Computed values

Task: estimate the r²SCAN result for ordered Cd₀.₂₅Hg₀.₇₅S₀.₂₅Se₀.₇₅ (Amm2, No. 38).
Answer: heat of formation -0.36 eV/atom

Task: estimate the PBEsol result for the Mg_Au× defect (site 3 of 3) in Ba₂MgAu₄Ge₃ (P4̄m2, No. 115) (30-atom supercell, elemental reference states).
Answer: E_form 1.34 eV